formula, system, functional, remark, result
V_O near the Al2O3/Al0.25Ga0.75N(0001) interface, "1.1 Å into the amorphous Al2O3 from interface 1, the Ga face, (0001), of Al0.25Ga0.75N against Al2O3, total charge +2, reaction: H in the O vacancy + H on a nearby anion → the vacancy + H2", r²SCAN + transition-state theory with a kT/h prefactor, one path at one site in one model; the reactants have a lower arrangement; not checked against measurements, base-10 logarithm of the zero-point-corrected forward rate in s⁻¹ at 125 °C 8.7; base-10 logarithm of the zero-point-corrected forward rate in s⁻¹ at 400 °C 10.6
near-interface Si-O bond in monoclinic HfO2(001) on a-SiO2, "0.6 Å into the amorphous SiO2 from interface 1, total charge 0, reaction: Si-O + HCl → Si-Cl + H-O", HISS + transition-state theory with a kT/h prefactor, one path at one site in one model; the bonds that change differ from those named; an end point may not be fully relaxed; not checked against measurements, "base-10 logarithm of the zero-point-corrected forward rate in s⁻¹ at 125 °C -15.2; base-10 logarithm of the zero-point-corrected forward rate in s⁻¹ at 400 °C -3.5; log10 k_−1 (k_−1 in s⁻¹, reverse step, ZPE-corrected) at 125 °C 4.2; log10 k_−1 (k_−1 in s⁻¹, reverse step, ZPE-corrected) at 400 °C 8.0"
an N dangling bond (backed by three Si) near the interface of Si3N4 on Si(111), "5.2 Å into the amorphous Si3N4 from interface 1, total charge 0, reaction: N-H → bare N + H on a nearby anion", HISS + transition-state theory with a kT/h prefactor, one path at one site in one model; not checked against measurements, "base-10 logarithm of the zero-point-corrected forward rate in s⁻¹ at 125 °C 3.5; base-10 logarithm of the zero-point-corrected forward rate in s⁻¹ at 400 °C 7.6; log10 k_−1 (k_−1 in s⁻¹, reverse step, ZPE-corrected) at 125 °C 6.7; log10 k_−1 (k_−1 in s⁻¹, reverse step, ZPE-corrected) at 400 °C 9.4"
"a Si dangling bond (backed by one Ge, one O and one Si) near the interface of HfO2/SiO2 on Si0.75Ge0.25(001) strained to Si", "0.6 Å into the Si0.75Ge0.25 from interface 1, the upper (001) face of Si0.75Ge0.25 against SiO2, total charge 0, reaction: Si• + H2O → Si-OH + H", RPBE + transition-state theory with a kT/h prefactor, "one path at one site in one model; the released atom ends up bonded, not free; an end point may not be fully relaxed; the path dips below its start; not checked against measurements", base-10 logarithm of the zero-point-corrected forward rate in s⁻¹ at 125 °C 11.0; base-10 logarithm of the zero-point-corrected forward rate in s⁻¹ at 400 °C 12.0
"near-interface Si dangling bond with three C back-bonds at SiO2 on both polar faces of 4H-SiC, in model 3", "0.6 Å into the 4H-SiC from interface 1, the Si face, (0001), of 4H-SiC against SiO2, total charge 0, reaction: Si-H → bare Si + H on a nearby anion", HSE06 + transition-state theory with a kT/h prefactor, one path at one site in one model; this method missed its lab check, base-10 logarithm of the zero-point-corrected forward rate in s⁻¹ at 125 °C -27.5; base-10 logarithm of the zero-point-corrected forward rate in s⁻¹ at 400 °C -10.7
N DB with two Al back bonds and one Ga back bond near the Si3N4/Al0.25Ga0.75N interfaces on the polar faces, "0.8 Å into the Al0.25Ga0.75N from interface 2, the N face, (000-1), of Al0.25Ga0.75N against Si3N4, total charge 0, reaction: N-H → bare N + H on a nearby anion", r²SCAN + transition-state theory with a kT/h prefactor, one path at one site in one model; not checked against measurements, "base-10 logarithm of the zero-point-corrected forward rate in s⁻¹ at 125 °C 4.5; base-10 logarithm of the zero-point-corrected forward rate in s⁻¹ at 400 °C 8.2; log10 k_−1 (k_−1 in s⁻¹, reverse step, ZPE-corrected) at 125 °C 5.3; log10 k_−1 (k_−1 in s⁻¹, reverse step, ZPE-corrected) at 400 °C 8.6"
V_O near the interfaces of a HfO2/SiO2 bilayer on Si(110), "0.1 Å into the amorphous HfO2 from interface 2, the first interface of SiO2 with HfO2, total charge +1, reaction: H in the O vacancy → the vacancy + H on a nearby anion", HISS + transition-state theory with a kT/h prefactor, one path at one site in one model; an end point may not be fully relaxed; not checked against measurements, "base-10 logarithm of the zero-point-corrected forward rate in s⁻¹ at 125 °C -34.5; base-10 logarithm of the zero-point-corrected forward rate in s⁻¹ at 400 °C -14.9; log10 k_−1 (k_−1 in s⁻¹, reverse step, ZPE-corrected) at 125 °C -1.3; log10 k_−1 (k_−1 in s⁻¹, reverse step, ZPE-corrected) at 400 °C 4.7"
a regular Si-O bond near the interface of amorphous Al2O3 on amorphous SiO2, "0.4 Å into the amorphous Al2O3 from interface 1, total charge 0, reaction: Si-O + H2O → Si-OH + H-O", HISS + transition-state theory with a kT/h prefactor, one path at one site in one model; the molecule starts bonded to another atom; not checked against measurements, base-10 logarithm of the zero-point-corrected forward rate in s⁻¹ at 125 °C -21.0; base-10 logarithm of the zero-point-corrected forward rate in s⁻¹ at 400 °C -6.9
V_O near the HfO2/GaN(0001) interface, "3.0 Å into the amorphous HfO2 from interface 1, the Ga face, (0001), of GaN against HfO2, total charge +1, reaction: H in the O vacancy → the vacancy + H on a nearby anion", HSE06 + transition-state theory with a kT/h prefactor, one path at one site in one model; not checked against measurements, base-10 logarithm of the zero-point-corrected forward rate in s⁻¹ at 125 °C -24.7; base-10 logarithm of the zero-point-corrected forward rate in s⁻¹ at 400 °C -9.1
normal Al–O bond near the Al2O3/Si interface on the (001) face, "1.8 Å into the amorphous Al2O3 from interface 1, the upper (001) face of Si against Al2O3, total charge 0, reaction: Al-O + H2 → Al-H + H-O", r²SCAN+rVV10 + transition-state theory with a kT/h prefactor, one path at one site in one model; not checked against measurements, "base-10 logarithm of the zero-point-corrected forward rate in s⁻¹ at 125 °C -6.1; base-10 logarithm of the zero-point-corrected forward rate in s⁻¹ at 400 °C 1.9; log10 k_−1 (k_−1 in s⁻¹, reverse step, ZPE-corrected) at 125 °C 8.2; log10 k_−1 (k_−1 in s⁻¹, reverse step, ZPE-corrected) at 400 °C 10.4"
regular O atom near the interface of SiO2 on Si0.75Ge0.25(001) strained to Si, "0.5 Å into the amorphous SiO2 from interface 2, total charge +1, reaction: H in a bond of the channel → H on the interface's O", HISS + transition-state theory with a kT/h prefactor, "one path at one site in one model; an end point may not be fully relaxed; more than one step, with one saddle converged; the reactants have a lower arrangement; not checked against measurements", base-10 logarithm of the zero-point-corrected forward rate in s⁻¹ at 125 °C -4.7; base-10 logarithm of the zero-point-corrected forward rate in s⁻¹ at 400 °C 2.7
an O vacancy near the interface of amorphous SiO2 on monolayer MoS2, "4.5 Å into the amorphous SiO2 from interface 1, total charge 0, reaction: Si-Si + H2O → Si-OH + H-Si", RPBE + transition-state theory with a kT/h prefactor, one path at one site in one model; may include a change elsewhere in the stack; the reactants have a lower arrangement; not checked against measurements, base-10 logarithm of the zero-point-corrected forward rate in s⁻¹ at 125 °C -14.6; base-10 logarithm of the zero-point-corrected forward rate in s⁻¹ at 400 °C -3.2